First-principles data

Task: estimate the evGW0@r²SCAN result for ScAl4Sb4P (I-4, tetragonal).
Answer: calculated bandgap energy 1.83 eV

Q: What does DFT-PBEsol give for KNaPH (P3m1, trigonal)?
A: The CBM effective mass is 0.27 m_e.